Simulation summary

Q: What does r2SCAN+rVV10 give for orthorhombic BaZn2As2?
A: The magnetization M is 0.00 μB per atom.

Q: What does r2SCAN meta-GGA give for TlV4O10 in C2/m (remark: the magnetic order is undecided)?
A: The magnetization M is 0.00 μB per atom.

Q: What does r2SCAN meta-GGA give for Ba2Hg4CdIn in R-3m?
A: The magnetization M is 0.00 μB per atom.

Task: estimate the r2SCAN meta-GGA result for LiBa3CoVO8 in P3m1.
Answer: magnetization M 0.00 μB per atom

Task: estimate the r2SCAN meta-GGA result for ordered Rb0.5Na0.5BeF3 in P2_1.
Answer: magnetization M 0.00 μB per atom

Q: What does r2SCAN+rVV10 give for CuCdI3 in P-3m1?
A: The magnetization M is 0.00 μB per atom.

Q: What does r2SCAN+rVV10 give for CsCl-type CsBr in Pm-3m?
A: The magnetization M is 0.00 μB per atom.

Task: estimate the r2SCAN+rVV10 result for SiNF in P3m1.
Answer: magnetization M 0.00 μB per atom